{"formula": "β-Si3N4 (0001) slab with 6.0 surface NH2 and 6.0 surface NH per square nanometer", "case": "etch step (*N)SiF3 + H2O(g) + H2O(g) → *NH + H2O(g) + SiF3(OH)(g) (H2O breaking the last Si-N back bond, with a second H2O as the proton's relay; once the site has reacted with 2 HF; the site also has a dative bond), 1.50 nm² surface cell", "xc": "RPBE//r2SCAN+rVV10", "remark": "r2SCAN+rVV10 missed its lab check on barriers; a higher saddle may lie on the way; other bonds change too; the reference surface relaxed to a lower form", "Ea from the adsorbed state [eV]": 1.38, "ΔETS (relative to the separated reactants) [eV]": 0.99}
{"formula": "amorphous porous organosilicate (SiCOH) with a 2:3 molar ratio of methyl groups to silicon (Si27C18O45H54 structural model)", "case": "reaction Si-CH3 + H2 → Si-H + CH4 of one molecule with one Si-CH3 bond, scission of a representative 1.84 Å bond, with 3 O and 1 C around the attacked silicon and 3 H and 1 Si around the leaving carbon, whose other bonds lie 111°, 111° and 111° from it", "xc": "PBE0-D3(BJ) on r2SCAN+rVV10 geometries", "remark": "the glass is a bond-switching model", "calculated gamma-point energy gap of the simulation cell before exposure to the molecule [eV]": 7.82, "calculated Γ-point electronic gap of the cell in the initial state (molecule in place, not yet reacted) [eV]": 7.85, "calculated Eg(Γ) at the transition state [eV]": 6.17, "calculated HOMO–LUMO gap of the product cell at Γ [eV]": 7.87}
{"formula": "gas-phase reaction Cr(C6H6)(CO)3 → Cr(C6H6)(CO)2 + CO", "xc": "PBE0-D3(BJ)", "remark": "this method missed its lab check; a ground state's spin is unsure", "ΔH_diss(298 K) of the bond [kJ/mol]": 197.0, "reaction entropy at 298 K and 1 bar [J/(mol K)]": 178}
{"formula": "GaN", "sg": "P63mc", "case": "wurtzite structure, under a constant hydrostatic pressure of 4 GPa, in shear on (0001) along [1-100], other stresses relaxed, stress and strain counted from the hydrostatic state", "xc": "DFT-r2SCAN", "separation of the gallium–nitrogen neighbours most extended by the load when sheared to 0% strain [Å]": 1.942, "separation of the gallium–nitrogen neighbours most extended by the load when sheared to 1.4% strain [Å]": 1.943, "separation of the gallium–nitrogen neighbours most extended by the load when sheared to 3.5% strain [Å]": 1.943, "separation of the gallium–nitrogen neighbours most extended by the load when sheared to 7% strain [Å]": 1.946, "separation of the gallium–nitrogen neighbours most extended by the load when sheared to 10.5% strain [Å]": 1.951, "separation of the gallium–nitrogen neighbours most extended by the load when sheared to 14% strain [Å]": 1.958}
{"formula": "dissociation of [Cr(H2O)6]²⁺ into [Cr(OH)(H2O)4]⁺, H2O and H⁺ in water", "xc": "r2SCAN-D4/SMD//B3LYP-D4 with 12 explicit outer waters", "remark": "the same calculation in ωB97M-V/SMD missed its lab check; the method's mean absolute error on like measurements is 2.6 log units", "−log Ka at 25 °C": 2.6}
{"formula": "free-standing (110) slab of monoclinic (P21/c) Hf0.5Zr0.5O2 with 8 cation layers", "case": "layered order with Hf and Zr each on every other plane, no surface passivation", "xc": "r2SCAN+rVV10", "remark": "not checked against measurements", "average Bader charge on the cations of cation plane 7, counting from the surface of higher vacuum energy [e]": 2.64, "average Bader charge on the cations of cation plane 8, counting from the surface of higher vacuum energy [e]": 2.58}
{"formula": "clean GaAs(001) β2(2×4)", "case": "reaction Ga(C2H5)3(g) → Ga(C2H5)2* + C2H5* (dissociative adsorption) at the two atoms of one dimer (bare As and bare As), top dimer, 2.55 nm² surface cell", "xc": "rev-vdW-DF2//r2SCAN+rVV10", "remark": "not checked against measurements", "adsorption energy before reaction (negative if bound) [eV]": -0.75, "product energy referenced to the separated reactants [eV]": -1.37}
{"formula": "amorphous Al2O3 with 7.2 OH per 100 Å² of surface", "case": "full inhibitor layer of butylphosphonic acid (bound by BuPO3H2 + OH* → PC4H10O3* + H2O), lateral cell area 1.11 nm², 5.4 molecules per square nanometre", "xc": "r2SCAN+rVV10", "remark": "one patch of a glass that a learned potential made; some protons have moved; the slab has a lower form", "mean surface-adsorbate O-Al bond length [Å]": 1.82, "mean Q_Bader of a molecule's largest adsorbed fragment [e]": -1.15, "change in cell dipole moment relative to the uninhibited surface, positive with the positive end outward [e Å]": 0.27}